Simulation summary

α-quartz silica in P3221 / PBE+D3(BJ) / theoretical band gap Eg 5.57 eV; vs measured: band gap = 9.0 eV (quartz, approximate)
LaSc2RuO6 in R3, oxygen-site phosphorus (PO) (3-fold site), 1 in every 24 substituted / PBE0+D3(BJ)-ATM / theoretical HOMO-LUMO gap 2.270 eV / net spin magnetisation per cell 5 μ_B / maximum local spin moment 0.745 μ_B
tantalum nitride, thin film exposing the (11-20) face, ~9 Å thick / PBEsol / density of states within about 0.2 eV of the Fermi energy 0.530 states/eV per atom
SnGe10Si in Pm, neutral Ge vacancy (site 10 of 10), 24-atom cell, from the pure elements / PBEsol (remark: doubtful: it includes the strain energy of another functional's geometry) / energy of formation 1.39 eV